First-principles data

[r2SCAN] Nb3Tc [P4/mmm], (210) surface: surface energy = 2.88 J/m²
[LDA] Nb5Ge [Cmmm], (131) face: surface energy = 2.23 J/m²
[r2SCAN] diamond cubic Si [Fd-3m], (100) surface: surface energy = 1.49 J/m²; vs experiment: surface energy = 1.36 J/m² (diamond, single crystal, (100) face)
[r²SCAN+rVV10] Sc3C [P-3m1], (01-12) surface: surface energy = 1.35 J/m²
[r2SCAN] Ir32In15SiB32 [C2/m], (11-1) face: surface energy = 1.31 J/m²
[r2SCAN] YAgS2 [R3m], (10-14) face (remark: may be polar): surface energy = 0.54 J/m²
[r2SCAN] YMg11Ni [C2/m], (110) face, non-spin-polarized: surface energy = 0.83 J/m²
[r²SCAN+rVV10] HgCdSbBr [Pmma], (001) face: surface energy = 0.18 J/m²
[r²SCAN+rVV10] BaSrGdBiO6 [P21], (100) face: surface energy = 1.27 J/m²
[r2SCAN] MnIr4Ga3 [Pmmm], (111) face: surface energy = 1.92 J/m²
[r²SCAN+rVV10] Sr2NbMoO6 [C2/m], (31-1) face: surface energy = 1.61 J/m²
[r2SCAN] Cu2HgSiSe3S [Cm], (001) surface (remark: may be polar): surface energy = 0.79 J/m²